Calculated properties

crystal  system  functional  H-O distance at the transition state (a bond that the reaction forms) [Å]  O-H distance at the transition state (a bond that the reaction breaks) [Å]  Hf-O distance at the transition state (a bond that the reaction breaks) [Å]  lower bound on the transition state's imaginary frequency [cm-1]
α-phase Al$_2$O$_3$(0001) surface after hydroxylation, with an areal density of bridging OH of 15.3 nm⁻²  reaction O-H* + O-Hf(OH)3* → (O)2Hf(OH)2* + H2O (condensation; following O-H* + HfCl4 → O-HfCl3* + HCl and then O-HfCl3* + H2O → O-HfCl2(OH)* + HCl and then O-HfCl2(OH)* + H2O → O-HfCl(OH)2* + HCl and then O-HfCl(OH)2* + H2O → O-Hf(OH)3* + HCl; the grafted Hf is bonded to one O and two OH of the surface), 1.37 nm² supercell  r2SCAN+rVV10  1.79  0.99  2.07  362